Ir(111)-(2×2) with 0.25 ML of O in fcc sites, surface Ir atom (bonded to 9 Ir, and to Si of the adsorbate; 1.2 Å below the adsorbate-free surface's top heavy atom) beside reacted Si2Cl6 (split into Cl2Si (on Ir and O), Cl3OSi (with O from the slab, on Ir) and Cl (on Ir)), at a coverage of 0.98/nm² by RPBE ΔSCF on r²SCAN+rVV10 geometries (remark: its lab check passed, but had no case like this; other products may be lower) => E_B(Ir 4f7/2) (E_F = 0, calibrated to one experimental line) 60.61 eV, binding energy offset of the iridium 4f7/2 photoemission peak from the substrate's own peak -0.20 eV